DFT results

| formula | system | method | remark | thermochemical reaction threshold ΔE(0 K) [eV] |
|---|---|---|---|---|
| gas-phase dissociative ionization e⁻ + HfCl3(OSiMe3) → HfCl3⁺ + OSiMe3 + 2 e⁻ | - | r²SCAN-D4//ωB97X-D3(BJ) | not checked against measurements | 13.79 |
| gas-phase dissociative ionization e⁻ + ZnEt(SiMe3) → ZnEt⁺ + SiMe3 + 2 e⁻ | - | PBE0-D3(BJ)//ωB97X-D3(BJ) | not checked against measurements | 9.70 |
| the gas-phase dissociative electron attachment e⁻ + CuCl(vtms) → Cu(vtms)⁻ (as loosely held pieces) + Cl | vtms: vinyltrimethylsilane | PBE0-D3(BJ)//ωB97X-D3(BJ) | not checked against measurements | 4.13 |
| gas-phase DI process e⁻ + Ir(CO)(PF₃) → 2e⁻ + Ir(PF₃)⁺ + CO | - | B2GP-PLYP-D3(BJ)//ωB97X-D3(BJ) | not checked against measurements | 10.51 |
| the gas-phase dissociative ionization e⁻ + InH3(AsH3) → InH2(AsH3) + H⁺ + 2 e⁻ | - | r²SCAN-D4//ωB97X-D3(BJ) | not checked against measurements | 16.57 |
| dissociative electron ionisation of an isolated SnHCl molecule into SnCl⁺, atomic hydrogen and 2 outgoing electrons | - | B2GP-PLYP-D3(BJ)//ωB97X-D3(BJ) | not checked against measurements | 9.55 |
| the gas-phase ion-pair formation e⁻ + RuH2(PF3)4 → RuH(PF3)4⁺ + H⁻ + e⁻ | - | ωB97M-V//ωB97X-D3(BJ) | not checked against measurements | 9.73 |
| gas-phase dissociative ionization e⁻ + NEt3 → CH3CH2N(CH2CH2)CH2CH3 + H⁺ + 2 e⁻ | parent molecule: triethylamine | CCSD(T)//ωB97X-D3(BJ) | - | 17.88 |